{"formula": "CsNbCl6", "sg": "R-3m", "case": "W substituting for Nb, 1 in 4", "xc": "PBEsol+SOC", "net spin magnetisation per cell [μ_B]": 0.989, "maximum local spin moment [μ_B]": 0.682, "max. abs. orbital moment on a single atom [μ_B]": 0.551}
{"formula": "Rb2LiCrBr6", "sg": "P-3m1, No. 164", "case": "substitutional sodium impurity at the rubidium site (NaRb), site fraction 1/6", "xc": "DFT-PBEsol", "net spin magnetisation per cell [μ_B]": 9, "maximum local spin moment [μ_B]": 2.854}